Simulation summary

a-As2Se3, reaction As-As + H2 → As-H + H-As of one molecule with one As-As bond, at one 2.51 Å bond picked for a low transition state and as typical, with the attacked As bonded to 1 Se and 2 As, and the leaving As to 2 Se and 1 As at angles of 89° and 107° to the bond, before the molecule comes / r2SCAN+rVV10 (remark: a learned potential made the glass) / QTAIM charge of the attacked As center 0.18 e / net atomic charge of the leaving As from Bader analysis 0.40 e